low quartz (silica), phosphorus–phosphorus complex (P(Si)–P(Si)), charge +1, spin 1/2, about C1 symmetry, nucleus: O with 1 P at 1.56 Å and 1 Si at 1.65 Å, 1.56 Å from the atom with the most spin; DD-PBE0 on HSE06 geometries (remark: this charge is never the stable one); isotropic ¹⁷O hyperfine coupling a -27.7 MHz; axial ¹⁷O hyperfine coupling b (A∥ = a + 2b) -7.62 MHz; quadrupole coupling eQVzz/h of ¹⁷O -7.91 MHz; net spin on the atom (in its Voronoi cell) 0.041 electrons